{"formula": "TiTaSi4", "sg": "C2/m, no. 12", "case": "(110) surface, 3.4 Å thick film", "xc": "GGA-PBEsol", "average distance from each atom to its closest neighbor [Å]": 2.439, "extent of the slab's atomic coordinates along the surface normal [Å]": 2.603, "minimum atomic pair distance r_min [Å]": 2.378}
{"formula": "NaLiNb2O6", "sg": "R3, no. 146", "xc": "r²SCAN", "calculated band-gap energy [eV]": 4.51}